Task: estimate the r2SCAN result for a Ga atom (with a share of the trapped electrons; neighbours O at 1.91 and 1.98 Å; nearest metal Zn at 2.57 Å; 2.39 Å from the defect) at an O vacancy holding one H (charge -1; as H on metal; the missing O was bonded to 3 In and 1 Ga; nearest metals In at 2.1 Å, In at 2.3 Å, Ga at 2.4 Å, In at 2.6 Å and Ga at 3.7 Å) in amorphous-phase InGaZnO4 (remark: such values missed their lab check; a learned potential made the glass; metals trap two of the electrons, and in HSE06 such forms are almost never as stable as charge +1; the sign means little, as η is near 1).
Answer: ⁷¹Ga C_Q -40.4 MHz and ηQ 0.94